DFT results

Crystal	Space group	Case	Functional	Remark	Result
Sr2Cu2Zn	Immm	-	r²SCAN	-	average DOS within approximately ±0.2 eV of the Fermi level 0.477 states/eV per atom
ordered SnS0.2Se0.8(110) slab	No. 139	11.8-Å-thick slab	r2SCAN+rVV10	-	ionization potential (IP) 4.3 eV
Hf4NbC5	No. 87	-	LDA	-	average DOS within approximately ±0.4 eV of the Fermi level 0.218 states/eV per atom
Yb7Au3	No. 186	neutral Yb self-interstitial (Yb_i), 40 atoms per supercell	PBEsol	doubtful: the average over energy may be far from the value at the Fermi level itself, and can even change the other way	average DOS within approximately ±0.4 eV of the Fermi level 5.652 states/eV per atom
Heusler MgNi2Sb	-	Mn at the Ni position (Mn_Ni), 1 out of 16	r2SCAN+rVV10	-	average DOS within approximately ±0.4 eV of the Fermi level 0.419 states/eV per atom; spin polarization near the Fermi level 0.95 %; total spin magnetic moment of the cell 3.691 μB; max. atomic spin moment ms 3.622 μB
SrPbSn2O6	No. 44	neutral O vacancy (V_O) (site 2 of 3), 30-atom supercell, elemental reference states	PBEsol	-	energy of formation 3.9 eV
MnFe4PdNi4	No. 99	-	SevenNet-0 (machine-learned potential)	-	C44 83.10 GPa; Hill-averaged Poisson ratio 0.356
NiCu3(11-20) slab	No. 187	6.2-Å-thick slab	LDA	-	work function φ 4.6 eV
Y3GaSi3	No. 44	neutral Ga on the Si site (Ga_Si) (3-fold site), 35-atom supercell, elemental reference states	HSE06	doubtful: it includes the strain energy of another functional's geometry	energy of formation -0.1 eV
Rb3Cd2Cl7	I4/mmm	(100) surface, 7.8 Å film	HISS+SOC	-	conduction band minimum below the vacuum level 2.7 eV
In3AsSb2	No. 36	-	PBEsol	-	formation energy 0.0 eV/atom
YNi4Al	Cmmm	neutral Al-on-Y antisite, 36-atom cell	r²SCAN	-	mean radial shift ⟨Δr⟩ of the defect's first neighbours (negative if inward) -0.063 Å; maximum displacement of a host atom from its unrelaxed position 0.251 Å
Ruddlesden-Popper Ba2ZrO4	I4/mmm	Gd substituting for Ba, 1 in 10	PBEsol	-	energy of substitution 0.6 eV
wolframite-type GaTaO4	-	-	rev-vdW-DF2	doubtful: it includes the strain energy of another functional's geometry	formation energy -2.6 eV/atom
Mg3Y2	P4/mmm	-	PET-MAD-S 1.6 (machine-learned potential)	-	formation energy -0.1 eV/atom
Mo4S5Te3	Pm	-	HSE06+D3(BJ)	-	computed largest energy gap near the Fermi level 1.035 eV; computed occupied-unoccupied gap 1.035 eV